We ran GGA-PBEsol on Zn2CaCs2S4 (C2/m) (uniaxial strain ε = -1% along [010]) and found that its electron band mass is 0.28 m_e.

When ilmenite cadmium metastannate (R-3) (uniaxial strain ε = +1.2% along [1-100]) is calculated with r²SCAN, the electron band mass is 0.20 m_e.

We ran r²SCAN on Be2AsN3 (Cmc21) and found that its electron band mass is 0.55 m_e.

We ran LDA on InAlPd2Ta2 (P-4m2) (remark: doubtful: the gap is so narrow that the bands may be inverted) and found that its electron band mass is 0.25 m_e.

We ran GGA-PBEsol on PtGaAlTl6O8 (F-43m) and found that its electron band mass is 0.13 m_e.

We ran r²SCAN on Ca2TeSO8 (P-4m2) and found that its electron band mass is 1.91 m_e.

When Y2C3N6 (C2/m) ((001) in-plane biaxial strain of +2.4%) is calculated with SCAN, the electron band mass is 0.79 m_e.

When TiSiC2 (P63mc) is calculated with LDA, the electron band mass is 0.34 m_e.

We ran HSE06+D3(BJ) on ZrSSe (Pmn21) and found that its electron band mass is 0.54 m_e.

We ran GGA-PBEsol on ZnCd5S3Se3 (P3m1) ((10-10)-plane biaxial strain: -2.25%, cell clamped out of plane) and found that its electron band mass is 0.10 m_e.

When Na4KI5 (Immm) is calculated with LAK, the electron band mass is 0.30 m_e.

When N (Immm) (at 6 GPa) is calculated with r2SCAN+D3(BJ), the electron band mass is 1.27 m_e.